[rev-vdW-DF2] orthorhombic VBaO2S (#25), [010] axis strained by +2.25%, remaining dimensions unchanged: N(E) within ~0.2 eV of EF = 0.446 states/eV per atom, spin polarization ratio near the Fermi energy = 78.15 %, max. atomic spin moment ms = 0.744 μB